amorphous WO3 slab with a surface OH density of 4.1 per nm², modeling the native oxide on tungsten, reaction OH* + BuSH → SBu* + H2O (BuSH = butanethiol), 1.46 nm² cell
functional: r²SCAN+rVV10
remark: this method missed its lab check on barriers; from a constrained structure, not a true saddle; one patch of a glass that a learned potential made
activation barrier relative to the adsorbed state: 1.34 eV
energy of the transition state with respect to the separated reactants: 0.45 eV

second transition state in the aqueous cleavage of the Si-H bond of Si(AsH2)(SiH3)(OH)-H (a cluster model of silicon with arsenic) by OH⁻, 3 further explicit waters, etchant at 1 mol/L, associative path; at this point: Si-H breaks
functional: ωB97M-V/SMD//B3LYP-D4
Si-H Wiberg bond order (bond to the leaving group): 0.07
IAO charge on the central Si atom: 1.14 e
net atomic charge of the leaving H from IAO population analysis: -0.57 e